Simulation summary

decomposition of adsorbed Al(CH3)Cl to adsorbed AlCl and adsorbed CH3 on the Mo(110) surface | r²SCAN+rVV10//rev-vdW-DF2 (remark: the same calculation in rev-vdW-DF2 missed its lab check; a pose with a barely broken bond is lower) | forward activation barrier from the adsorbed reactant: 0.28 eV
the reaction C2H5* → CH3* + CH2* on Ru(10-11) | optB88-vdW//rev-vdW-DF2 (remark: the same calculation in rev-vdW-DF2 missed its lab check) | forward activation barrier from the adsorbed reactant: 0.94 eV
the reaction Al(hfac)(CH3)2* → Al(CH3)2* + hfac* on Rh(111), hfac: hexafluoroacetylacetonate | r²SCAN+rVV10//rev-vdW-DF2 (remark: the same calculation in rev-vdW-DF2 missed its lab check; a bond is so stretched that an adsorbate may be little more than its pieces; DFT didn't follow the whole path; the slab's lower magnetic state isn't used) | forward activation barrier from the adsorbed reactant: 1.17 eV
IrF6* → IrF5* + F* on Ir(111) precovered with 3.9 NH/nm², surface cell area 1.03 nm² | RPBE//rev-vdW-DF2 (remark: the layer has a lower arrangement that the search missed; the barrier may be far too high, as the path may not begin at the reactant's lowest pose; the search may have missed a lower arrangement of the layer) | forward activation barrier from the adsorbed reactant: 0.73 eV | transition-state energy relative to the gas-phase reactant: -1.09 eV | ΔEa,app (covered − clean), with gas-phase reference states: -0.35 eV